Computed values

Calculations on tetragonal ReAlSi (space group P4/mmm, #123) with PBE yield a volume per atom of 13.7 Å³/atom. With r2SCAN+rVV10, we obtain for K2SiP2 (space group Ibam) a volume per atom of 26.6 Å³/atom. With r2SCAN+rVV10, we obtain for tetragonal KMn2AuP2 (space group I4mm, #107) a volume per atom of 21.6 Å³/atom. With r2SCAN, we obtain for orthorhombic ReRhPt (space group Imm2, #44) a volume per atom of 14.3 Å³/atom.